Simulation summary

crystal  symmetry  case  method  remark  binding energy E_b (positive values indicate an attractive interaction) [eV]
Mo  Im-3m, no. 229  W-F complex (substitutional W and off-center substitutional F on two Mo sites), supercell of 108 sites, pair distance 3.44 Å, ideal sites 2.73 Å apart, no shared host neighbours, F with 5 neighbouring Mo  r²SCAN  this method missed its lab check on indium's pairs in Cu and Ag; may include binding to the vacancy beside F  -0.052